Task: estimate the r2SCAN with HSE06 band edges result for S vacancy in ZnBe2S3 (space group Fdd2) (site 16b at 0.02 0.42 0.62).
Answer: zero-phonon line for electron capture in charge state +2 2.25 eV, E_rel (e⁻ capture at q = +2) 0.90 eV, ⟨ħω⟩ (e⁻ capture, initial q = +2) 25 meV, lower-bound Huang-Rhys factor for capture of an electron by the defect with charge +2 36.0, classical ΔEb for nonradiative electron capture at charge +2 0.51 eV and Eem (radiative e⁻ capture, initial charge +2) 1.35 eV